Calculated properties

[DFT (r2SCAN)] WPt3 in Pmmn, (001) surface, 9.7 Å film: vacuum work function = 5.27 eV
[SevenNet-l3i5 (machine-learned potential)] Ag₂AuVSe₄ (silver gold vanadium selenide) in P4̄2m, no. 111: volume per atom = 30.9 Å^3/atom
[hybrid DFT (HSE06)] Nb₃Te₄ (niobium telluride) in P6₃/m, no. 176, Sc dopant on a Nb site (Sc_Nb), 5.56% Sc doping: density of electronic states g(E) within roughly 0.4 eV on either side of the Fermi level = 0.252 states/eV per atom
[MS0] MgZn2S2Te in Imm2, (100) surface, 10.0 Å film: E_vac − E_CBM = 3.21 eV